According to r2SCAN+rVV10, Hg$_{2}$NiPd$_{3}$S$_{6}$ (P-3m1, trigonal) has an E$_{form}$ of -0.4 eV per atom.

According to PBE, NaTlTe2 (I-42d) has an E$_{form}$ of -0.4 eV per atom.

According to r2SCAN, TaV2Si (Ama2) has an E$_{form}$ of -0.4 eV per atom.

According to r2SCAN+U, LiFeV2O7 (C2) has an E$_{form}$ of -2.2 eV per atom.

According to r2SCAN, NaLi$_{2}$In$_{3}$Sn$_{3}$ (Imm2, orthorhombic) has an E$_{form}$ of -0.3 eV per atom.

According to r2SCAN+U, Li3MnSn2O7 (C2/c) has an E$_{form}$ of -2.0 eV per atom.

At the HSE06 level, Mg$_{2}$AlCr$_{3}$O$_{8}$ (R-3m, rhombohedral) shows an E$_{form}$ of -2.7 eV per atom.

According to r2SCAN+rVV10, AgScP$_{2}$Se$_{6}$ (P-31c, trigonal) has an E$_{form}$ of -0.6 eV per atom.

At the r2SCAN level, arsenopyrite-type FeAsSe shows an E$_{form}$ of -0.2 eV per atom.

According to r2SCAN, barium calcium niobate (P-3m1, trigonal) has an E$_{form}$ of -3.2 eV per atom.

At the r2SCAN+rVV10 level, Na$_{4}$TlF$_{5}$ (R-3m, rhombohedral) shows an E$_{form}$ of -2.7 eV per atom.

At the r2SCAN level, Li$_{13}$Pd$_{3}$ (P4/m, tetragonal) shows an E$_{form}$ of -0.2 eV per atom.